zinc blende CdTe in F-43m, cubic, Cd monovacancy next to an In dopant on a Cd site, charge -1, atom: In with 4 Te at 2.77 to 2.85 Å, part of the defect | HSE06 ΔSCF on r2SCAN geometries (remark: such values missed their lab check, which had only other elements) | core-level In 3d binding-energy shift (relative to In on Cd's site at charge +1) -0.61 eV
amorphous indium gallium zinc oxide with an atomic ratio of In:Ga:Zn = 10:1:1, metal with a share of the trapped electrons at an O vacancy holding one H (charge -1; with two electrons trapped on metals) | r2SCAN ΔSCF (remark: not checked against measurements; a learned potential made the glass; without the cell's charged background, about 0.2 eV higher per unit of positive charge; most sites may ionize in a larger cell; some sites aren't minima in HSE06; some sites include a lasting rearrangement of the glass; most sites are probably less stable than at charge +1) | core-level In 3d binding-energy shift (relative to its element's mean in the defect-free film, mean over the 6 sites where it's bonded to 3 O) -0.35 eV | core-level In 3d binding-energy shift (relative to its element's mean in the defect-free film, mean over the 4 sites where it's bonded to 3 O and 1 H) -0.21 eV | core-level In 3d binding-energy shift (relative to its element's mean in the defect-free film, mean over the 20 sites where it's bonded to 4 O) -0.37 eV
amorphous In-Ga oxide (In:Ga = 1:1), In atom (with a share of the trapped electrons; neighbours O at 2.12, 2.14, 2.16, 2.18 and 2.20 Å; nearest metal Ga at 3.04 Å; 2.37 Å from the defect) at an O vacancy (charge 0; the missing O was bonded to 3 In and 1 Ga; nearest metals In at 1.7 Å, In at 2.0 Å, In at 2.4 Å, Ga at 2.4 Å and Ga at 3.4 Å) | r2SCAN ΔSCF (remark: not checked against measurements; a learned potential made the glass) | core-level In 3d binding-energy shift (relative to its element's mean in the defect-free film) -0.29 eV
amorphous indium gallium zinc oxide with an atomic ratio of In:Ga:Zn = 3:2:1, In atom (with a share of the trapped electrons; neighbours O at 2.27, 2.29, 2.31 and 2.42 Å; nearest metal Ga at 2.85 Å; 1.67 Å from the defect) at an O vacancy holding one H (charge -1; as H on metal; the missing O was bonded to 1 In, 1 Ga and 1 Zn; nearest metals In at 1.7 Å, Ga at 1.8 Å, Ga at 2.7 Å, Ga at 3.1 Å and In at 3.7 Å) | LAK ΔSCF on r2SCAN geometries (remark: not checked against measurements; a learned potential made the glass; metals trap two of the electrons, and in HSE06 such forms are almost never as stable as charge +1; includes a lasting rearrangement of the glass; without the cell's charged background, about 0.2 eV higher per unit of positive charge) | core-level In 3d binding-energy shift (relative to its element's mean in the defect-free film) -0.10 eV
In-Zn-O in the amorphous phase (In:Zn at. ratio 5:1), In atom (neighbours O at 2.05, 2.08, 2.10, 2.12 and 2.17 Å; nearest metal Zn at 3.13 Å; 2.7 Å from the defect) at an O vacancy (charge +2; the missing O was bonded to 4 In; nearest metals In at 2.3 Å, In at 2.7 Å, In at 2.7 Å, In at 2.8 Å and In at 3.4 Å) | r2SCAN ΔSCF (remark: not checked against measurements; a learned potential made the glass; without the cell's charged background, about 0.2 eV higher per unit of positive charge) | core-level In 3d binding-energy shift (relative to its element's mean in the defect-free film) -0.06 eV
In-Ga-O in the amorphous phase (In:Ga at. ratio 1:5), In atom (with a share of the trapped electrons; neighbours O at 2.14, 2.22, 2.23 and 2.31 Å; nearest metal Ga at 2.74 Å; 2.18 Å from the defect) at an O vacancy (charge 0; the missing O was bonded to 1 In and 2 Ga; nearest metals Ga at 1.6 Å, Ga at 2.1 Å, In at 2.2 Å, Ga at 3.0 Å and Ga at 3.3 Å) | r2SCAN ΔSCF (remark: not checked against measurements; a learned potential made the glass) | core-level In 3d binding-energy shift (relative to its element's mean in the defect-free film) -0.24 eV
non-crystalline Al2O3 layer over a non-crystalline In3GaZn2O8 underlayer, In atom (bonded to 4 O at 2.06 to 2.22 Å and 1 N at 2.16 Å; bonded to the added N; 6.4 Å into the amorphous In3GaZn2O8 from the interface) at an O vacancy with added N (charge -1; 6.8 Å into the amorphous In3GaZn2O8 from the interface) in a stack | HSE06 ΔSCF (remark: atoms' shifts narrowly missed their lab check; one small model of the interface; includes a wider rearrangement of the stack) | core-level In 3d binding-energy shift (relative to the same atom without the defect) -0.27 eV
amorphous indium gallium zinc oxide with an atomic ratio of In:Ga:Zn = 1:4:1, In atom (with a share of the trapped electrons; neighbours O at 2.14, 2.21 and 2.22 Å; nearest metal In at 2.86 Å; 5.94 Å from the defect) at interstitial H (charge -1; as a hydroxyl; nearest metals Ga at 2.4 Å, Ga at 2.5 Å, Ga at 2.6 Å, Ga at 3.0 Å and In at 3.1 Å) | LAK ΔSCF on r2SCAN geometries (remark: not checked against measurements; a learned potential made the glass; metals trap two of the electrons, and in HSE06 such forms are almost never as stable as charge +1; without the cell's charged background, about 0.2 eV higher per unit of positive charge) | core-level In 3d binding-energy shift (relative to its element's mean in the defect-free film) -0.16 eV
amorphous Al2O3 film on bixbyite-phase In2O3(001), In atom (bonded to 4 O at 2.15 to 2.27 Å and 1 In at 2.82 Å; 2.2 Å from the defect's centre; 1.3 Å into the bixbyite In2O3 from the interface) at an O vacancy (charge 0; 0.1 Å into the amorphous Al2O3 from the interface) in a stack | PBEsol ΔSCF on HSE06 geometries (remark: atoms' shifts narrowly missed their lab check; one small model of the interface; includes a wider rearrangement of the stack) | core-level In 3d binding-energy shift (relative to the mean line inside the bixbyite In2O3 without the defect) -0.02 eV | initial-state part of the In 3d shift (relative to the mean line inside the bixbyite In2O3 without the defect) 0.44 eV | final-state (screening) part of the In 3d shift (relative to the mean line inside the bixbyite In2O3 without the defect) -0.46 eV
amorphous In-Ga-Zn oxide (In:Ga:Zn = 4:1:1), In atom (with a share of the trapped electrons; neighbours O at 2.08, 2.18 and 2.32 Å; H at 2.19 Å; nearest metal In at 2.90 Å; 1.64 Å from the defect) at an O vacancy holding one H (charge -1; as H on metal; the missing O was bonded to 4 In; nearest metals In at 1.6 Å, In at 2.0 Å, In at 2.3 Å, In at 2.7 Å and In at 3.8 Å) | LAK ΔSCF on r2SCAN geometries (remark: not checked against measurements; a learned potential made the glass; it may ionize in a larger cell; metals trap two of the electrons, and in HSE06 such forms are almost never as stable as charge +1; without the cell's charged background, about 0.2 eV higher per unit of positive charge) | core-level In 3d binding-energy shift (relative to its element's mean in the defect-free film) -0.21 eV
amorphous In-Ga oxide (In:Ga = 2:1), In atom (with a share of the trapped electrons; neighbours O at 2.15, 2.22, 2.23 and 2.55 Å; nearest metal In at 3.05 Å; 1.82 Å from the defect) at an O vacancy with one H 4.3 Å away (charge -1; as H on metal; the missing O was bonded to 2 In and 1 Ga; the metals nearest to the vacant site are In at 1.8 Å, In at 2.0 Å, In at 2.2 Å, In at 2.3 Å and In at 3.8 Å) | HSE06 ΔSCF on r2SCAN geometries (remark: not checked against measurements; a learned potential made the glass; it may ionize in a larger cell; metals trap two of the electrons, and in HSE06 such forms are almost never as stable as charge +1; without the cell's charged background, about 0.2 eV higher per unit of positive charge) | core-level In 3d binding-energy shift (relative to its element's mean in the defect-free film) -0.23 eV
In-Zn-O in the amorphous phase (In:Zn at. ratio 2:1), In atom (with a share of the trapped electrons; neighbours O at 2.14, 2.15 and 2.22 Å; nearest metal Zn at 2.69 Å; 3.23 Å from the defect) at an O vacancy holding one H (charge -1; as H on metal; the missing O was bonded to 2 In and 2 Zn; nearest metals Zn at 2.1 Å, Zn at 2.2 Å, In at 2.5 Å, In at 2.5 Å and In at 3.2 Å) | r2SCAN ΔSCF (remark: not checked against measurements; a learned potential made the glass; the structure isn't a minimum in HSE06; it may ionize in a larger cell; metals trap two of the electrons, and in HSE06 such forms are almost never as stable as charge +1; includes a lasting rearrangement of the glass; without the cell's charged background, about 0.2 eV higher per unit of positive charge) | core-level In 3d binding-energy shift (relative to its element's mean in the defect-free film) -0.17 eV